Calculated properties

Formula  Space group  Functional  E_f [eV per atom]
Ca3AgGa2  P4/mmm  HSE06  -0.37